Calculated properties

| crystal | symmetry | theory | ΔE_f [eV atom⁻¹] |
|---|---|---|---|
| trigonal In6N2P3As | P3m1 | r²SCAN | -0.10 |
| LaPd2Si | R-3m | MS2 | -0.76 |